First-principles data

Crystal & Symmetry & Functional & net magnetic moment μ [μB per atom] \\
\hline
ordered Mg$_{0.5}$Zn$_{0.5}$O & P3m1 & r2SCAN & 0.00 \\
Mg$_2$Rb$_3$Br$_7$ & I4/mmm & r2SCAN+rVV10 & 0.00 \\
NaCl-type TlI & - & r2SCAN+rVV10 & 0.00 \\
La2SnTe & C2/c & r2SCAN+rVV10 & 0.00 \\
CdCN$_2$ & I$\bar{4}$2d & r2SCAN+rVV10 & 0.00 \\
Y3Ni4Ge4 & Immm & r2SCAN & 0.00 \\
Zr$_2$Hf$_4$C$_5$ & C2/m & r2SCAN & 0.00 \\
Pt7Ge & I-42m & r2SCAN & 0.00 \\